Simulation summary

formula & symmetry & case & method & remark & result \\
\hline
TiPtAl5 & P4/mmm & neutral Al vacancy (11-fold site), 28-atom cell & LDA & - & density of states within about 0.4 eV of the Fermi level 0.475 states/eV per atom \\
Cu$_{2}$Ni & P$\bar{3}$m1 & Cu$_{\mathrm{Ni}}$[0], 27-atom supercell & PBEsol & doubtful & net spin moment of the cell 0.989 μB \\
Ti3S5Te & P3m1 & - & rVV10 & - & density of states within about 0.4 eV of the Fermi level 0.438 states/eV per atom \\
Al$_{7}$Ta$_{6}$ & R$\bar{3}$m & - & r²SCAN & - & formation energy -0.31 eV per atom \\
Mg2Pd3Pb & C2/m & - & HSE06 & - & density of states within about 0.4 eV of the Fermi level 0.299 states/eV per atom \\
KRhSe2 & R3m & (11-20) surface, 5.7 Å film & mBEEF & - & calculated smallest direct gap 0.186 eV \\
MoVPtSe$_{6}$ & Cm & atomically thin sheet, 1 ML & rMS-RPBEl & - & work function 5.29 eV \\
GaPdRu$_{2}$Sc$_{4}$ & R$\bar{3}$m & - & HSE06 & - & calculated band gap 0.00 eV \\
NbTiC & R$\bar{3}$m & Ti$_{\mathrm{Nb}}$[0], 24-atom supercell & PBEsol & - & density of states within about 0.4 eV of the Fermi level 0.649 states/eV per atom \\
CuGa2PSeS & C2221 & - & PBEsol & - & formation energy -0.48 eV per atom \\
Ga$_{2}$InAl$_{5}$P$_{2}$As$_{6}$ & Cm & - & r²SCAN & - & mean electron effective mass 0.13 electron masses \\
VGeO$_{4}$ & I$\bar{4}$ & Ge$_{\mathrm{i}}$[0], 30-atom supercell & BEEF-vdW & - & net spin moment of the cell 7 μB; largest spin moment on one atom 1.755 μB \\
Cd$_{4}$AtCl$_{7}$ & P1 & - & optPBE-vdW & doubtful & hole mass (harmonic mean over directions) 1.908 m_e \\
CoNdGe$_{2}$ & Cmcm & (001) surface plane, 4.1 Å thick film & PBEsol & - & distance between the film's outermost nuclei 2.819 Å; shortest distance between two atoms 2.301 Å \\
SnRhSr & P4/nmm & (100) surface plane, 6.7 Å thick film & r²SCAN & - & work function 2.88 eV \\
Y4SiAs2Se & I-4m2 & - & SOGGA & - & density of states within about 0.2 eV of the Fermi level 0.170 states/eV per atom \\
Mg2STe & R3m & (11-20) surface, 10.6 Å film & PBEsol+SOC & - & electron affinity 3.37 eV \\
Sc2Co3Al & R-3m & neutral Co-on-Al antisite, 24-atom cell, from the pure elements & HSE06 & doubtful: it includes the strain energy of another functional's geometry & formation energy -5.89 eV \\
Cu$_{8}$Cr & I4/mmm & (001) surface plane, 3.6 Å thick film & PBEsol & doubtful & spin polarisation near the Fermi level -34.77 % \\
Al$_{2}$Ga$_{2}$La & I4/mmm & Ba$_{\mathrm{La}}$, 1/9 substitution & r2SCAN+SOC & - & density of states within about 0.4 eV of the Fermi level 0.414 states/eV per atom \\
MgSnAt4 & - & neutral Sn vacancy in a sheet, 36-atom cell, from the pure elements & PBEsol & - & formation energy 1.87 eV \\
rutile-type RuO$_{2}$ & - & Cd$_{\mathrm{Ru}}$, 6.25% Cd doping & PBEsol & - & density of states within about 0.4 eV of the Fermi level 0.658 states/eV per atom \\
CuAu$_{2}$Ti & P4/mmm & (110) surface plane, 4.2 Å thick film & BEEF-vdW & doubtful & largest spin moment on one atom 0.876 μB \\
SnCoHf$_{2}$ & P2$_{1}$/m & - & HSEsol & - & density of states within about 0.4 eV of the Fermi level 0.548 states/eV per atom \\